H/Si(111) at 1 ML coverage (one H atop each surface Si), band of the wag of CH2 bonded to C and N (3 modes per cell) at the reacting site after the step Si-H* + Hf(NEtMe)4 → Si-Hf(NEtMe)3* + HNEtMe, 1.2 nm² supercell by PBEsol (remark: the product may have lower forms) -> harmonic wavenumber (intensity-weighted mean) 1306 cm-1
4H-SiC (space group P63mc), C on Si's site next to interstitial C, 4H polytype, charge +2, Cs symmetry, local vibrational mode: the 5th highest of 5, mostly of atoms other than the defect's C and C, in a phonon gap by r2SCAN (remark: its lab check passed, but had no case like this) -> harmonic wavenumber 698 cm-1
hydroxylated m-HfO$_2$(001) with 7.6 bridging OH/nm², band of the O-H stretch of OH bonded to two Hf (one mode per cell) at the reacting site after the step O-H* + HfCl4 → O-HfCl3* + HCl, 1.1 nm² supercell by PBEsol (remark: such values missed their lab check in r2SCAN+rVV10; the product may have lower forms) -> harmonic wavenumber 3726 cm-1
beta-silicon nitride, Al dopant on a Si site paired with an interstitial H atom, charge 0, C1 symmetry, local vibrational mode: the 2nd highest of 5, a bend or wag of H across its bond to N by r2SCAN -> harmonic wavenumber 1388 cm-1, harmonic wavenumber (¹⁵N in place of ¹⁴N at an N 1.06 Å from the defect's H) 1385 cm-1
amorphous SiO$_2$ with 4.1 OH/nm², band of the O-H stretch of OH bonded to Si (2 modes per cell) at the reacting site before the step O-H* + Si(nPr)Cl3 → O-Si(nPr)Cl2* + HCl, 1.5 nm² supercell by r2SCAN+rVV10 (remark: such values missed their lab check in r2SCAN+rVV10; one small patch, and a learned potential made the glass) -> harmonic wavenumber (intensity-weighted mean) 3842 cm-1, anharmonic wavenumber (Morse estimate) 3657 cm-1, harmonic wavenumber with D in place of H 2798 cm-1
gaseous InF2Cl⁺, doublet, cation of: chlorodifluoroindium by ωB97X-D3(BJ) -> harmonic wavenumber (mode 1 of 6 in ascending order) 56 cm-1, harmonic wavenumber (mode 2 of 6 in ascending order) 134 cm-1, harmonic wavenumber (mode 3 of 6 in ascending order) 138 cm-1, harmonic wavenumber (mode 4 of 6 in ascending order) 211 cm-1, harmonic wavenumber (mode 5 of 6 in ascending order) 646 cm-1, harmonic wavenumber (mode 6 of 6 in ascending order) 753 cm-1
surface-hydroxylated α-Al$_2$O$_3$(0001) with bridge-bonded OH at an areal density of 15.3 nm⁻², band of the antisymmetric N-C stretch of CH3 bonded to N (mixed with the bend of OH bonded to two Al; rock of CH3 bonded to N; one mode per cell) at the reacting site after the step O-H* + SiMe2(NMe2)2 → O-SiMe2(NMe2)* + HNMe2, 1.4 nm² supercell by r2SCAN+rVV10 (remark: such values missed their lab check in r2SCAN+rVV10; the product may have lower forms) -> harmonic wavenumber 1199 cm-1
cubic indium oxide, interstitial H atom paired with interstitial O, charge +1, C1 symmetry, local vibrational mode: the 4th highest of 4, mainly a stretch of O-O by r2SCAN (remark: its lab check passed, but had no case like this) -> harmonic wavenumber 920 cm-1, harmonic wavenumber (¹⁸O in place of ¹⁶O at the defect's O) 895 cm-1, harmonic wavenumber (¹⁸O in place of ¹⁶O at an O 1.48 Å from the defect's O) 895 cm-1
gaseous TiH3, name: titanium trihydride by ωB97X-D3(BJ) -> harmonic wavenumber (mode 1 of 6 in ascending order) 128 cm-1, harmonic wavenumber (mode 2 of 6 in ascending order) 646 cm-1, harmonic wavenumber (mode 3 of 6 in ascending order) 646 cm-1, harmonic wavenumber (mode 4 of 6 in ascending order) 1687 cm-1, harmonic wavenumber (mode 5 of 6 in ascending order) 1687 cm-1, harmonic wavenumber (mode 6 of 6 in ascending order) 1736 cm-1
2H-molybdenum disulfide, interstitial H atom paired with an interstitial H atom, 2H polytype, at the measured lattice, charge 0, Ci symmetry, local vibrational mode: the 3rd highest of 4, mainly a rattling of the whole H2 molecule by r2SCAN -> harmonic wavenumber 642 cm-1, harmonic wavenumber (D in place of H at both of the defect's H) 488 cm-1
H-covered Ge(001)-2×1, with its top layer of Si, loss peak (mostly the Si-H stretch of SiH2 bonded to two Ge; the higher in wavenumber of 2 such) in the infrared difference spectrum (after less before, reacting groups only, field normal to the surface, 20 cm-1 line width) of the step H* + H* → H2(g) (with both atoms from the first of two neighbouring top atoms that aren't dimerised (SiH-H and SiH-H); each site atom also has an outer H), 2.6 nm² cell by r2SCAN+rVV10 (remark: the product may have lower forms) -> harmonic wavenumber 2202 cm-1
gaseous SiH2I, name: iodosilyl radical by ωB97X-D3(BJ) -> harmonic wavenumber (mode 1 of 6 in ascending order) 389 cm-1, harmonic wavenumber (mode 2 of 6 in ascending order) 599 cm-1, harmonic wavenumber (mode 3 of 6 in ascending order) 676 cm-1, harmonic wavenumber (mode 4 of 6 in ascending order) 923 cm-1, harmonic wavenumber (mode 5 of 6 in ascending order) 2219 cm-1, harmonic wavenumber (mode 6 of 6 in ascending order) 2248 cm-1